{"formula": "aminated (001)-oriented monoclinic HfO2 with surface densities of 3.8 nm⁻² for bridging NH2 and 3.8 nm⁻² for bridging OH", "case": "surface O atom (bonded to 4 Hf; 2.9 Å below the surface's top heavy atom; one of 8 alike)", "xc": "r2SCAN+rVV10", "remark": "the surface is metastable, as it has a lower form", "O-Hf bond length (min) [Å]": 2.13, "longest O-Hf bond distance [Å]": 2.27}